DFT results

Task: estimate the hybrid DFT (HSE06) result for monoclinic ordered Ag$_{2}$GeS$_{2}$Te$_{0.5}$Se$_{0.5}$ (space group Cm, #8).
Answer: mixing enthalpy with respect to Cmc21 Ag$_{2}$GeS$_{2}$Se and Cmc21 Ag$_{2}$GeS$_{2}$Te 3.122 meV/atom